We ran DFT-r2SCAN on V₄Zn₄Co in I4/mmm and found that its average volume per atom is 13.1 Å^3/atom.